Simulation summary

monoclinic HfO2 (P21/c), Si on Hf's site next to interstitial Cu, charge 0, spin 1/2, about C1 symmetry, nucleus: Cu with 5 O at 2.02 to 2.23 Å, 1 Si at 2.16 Å and 2 Hf at 2.71 to 2.81 Å, part of the defect and with the most spin | DD-PBE0 on HSE06 geometries | net spin on the atom (in its Voronoi cell): 0.380 electrons
4H-silicon carbide, complex formed by a vanadium atom occupying a Si lattice site and a C vacancy, 4H polytype, charge -2, spin 1/2, on the hexagonal site of C and the quasi-cubic site of Si, about Cs symmetry, nucleus: Si with 4 C at 1.84 to 1.92 Å, 3.26 Å from the atom with the most spin, mean of 2 alike | DD-PBE0 on HSE06 geometries | net spin on the atom (in its Voronoi cell): 0.008 electrons